Ba<sub>2</sub>NiPuO<sub>6</sub> in Fm-3m
functional: r2SCAN+U
⟨V<sub>Bader</sub>⟩(Ba): 22.0 Å3
⟨V<sub>Bader</sub>⟩(Ni): 8.7 Å3
⟨V<sub>Bader</sub>⟩(Pu): 13.3 Å3
⟨V<sub>Bader</sub>⟩(O): 12.8 Å3

YCu2Ge in Cmcm
functional: DFT (r2SCAN)
⟨V<sub>Bader</sub>⟩(Y): 15.0 Å3
⟨V<sub>Bader</sub>⟩(Cu): 16.0 Å3
⟨V<sub>Bader</sub>⟩(Ge): 20.1 Å3

Na<sub>2</sub>MgNpSe<sub>4</sub> in P2/m
functional: DFT (r2SCAN)
⟨V<sub>Bader</sub>⟩(Na): 9.6 Å3
⟨V<sub>Bader</sub>⟩(Mg): 6.4 Å3
⟨V<sub>Bader</sub>⟩(Np): 20.1 Å3
⟨V<sub>Bader</sub>⟩(Se): 37.8 Å3

La<sub>8</sub>PtCu<sub>2</sub> in C2/m
functional: DFT (r2SCAN)
⟨V<sub>Bader</sub>⟩(La): 29.5 Å3
⟨V<sub>Bader</sub>⟩(Pt): 36.3 Å3
⟨V<sub>Bader</sub>⟩(Cu): 29.1 Å3